{"compound": "single Al adatom on Al(111) with 25% of the surface-layer atoms replaced by W", "method": "RPBE", "remark": "the same calculation in r2SCAN+rVV10 missed its lab check on metal adatoms; the added element's arrangement is assumed", "energy of adsorption from the free atom (negative for stable adsorption) [eV]": -2.582}
{"compound": "isolated Co adatom on single-layer MoSe2", "method": "DFT (PBEsol)", "remark": "the same calculation in r2SCAN+rVV10 missed its lab check on metal adatoms", "energy of adsorption from the free atom (negative for stable adsorption) [eV]": -2.938}
{"compound": "a single Zr adatom on Pt(100)", "method": "RPBE", "remark": "the same calculation in r2SCAN+rVV10 missed its lab check on metal adatoms", "energy of adsorption from the free atom (negative for stable adsorption) [eV]": -8.455}
{"compound": "single Ag adatom on NH-covered TiN(111) (θ_NH = 1 ML, occupying the next N layer's sites)", "method": "RPBE", "remark": "the same calculation in r2SCAN+rVV10 missed its lab check on metal adatoms; an idealized termination", "energy of adsorption from the free atom (negative for stable adsorption) [eV]": -0.331}
{"compound": "single aluminum adatom on copper (111) subjected to 3% in-plane biaxial compression", "method": "r2SCAN+rVV10", "remark": "this method missed its lab check on metal adatoms", "energy of adsorption from the free atom (negative for stable adsorption) [eV]": -3.178}
{"compound": "single Zn atom adsorbed on the H-passivated Si(100)-2×1 surface with one H per dimer atom", "method": "HSE06+D3(BJ)//r2SCAN+rVV10", "remark": "the same calculation in r2SCAN+rVV10 missed its lab check on metal adatoms; D3's coefficients switch near this geometry", "energy of adsorption from the free atom (negative for stable adsorption) [eV]": -0.461}
{"compound": "isolated N atom on the clean (101) surface of anatase-phase TiO2", "method": "DFT (PBEsol)", "remark": "not checked against measurements", "energy of adsorption from the free atom (negative for stable adsorption) [eV]": -2.903}
{"compound": "Ge adatom on bare RuAl(110)", "method": "RPBE", "remark": "not checked against measurements", "energy of adsorption from the free atom (negative for stable adsorption) [eV]": -4.439}
{"compound": "Ga₁/h-BN monolayer (single adatom)", "method": "DFT (PBEsol)", "remark": "the same calculation in r2SCAN+rVV10 missed its lab check on metal adatoms", "energy of adsorption from the free atom (negative for stable adsorption) [eV]": -0.308}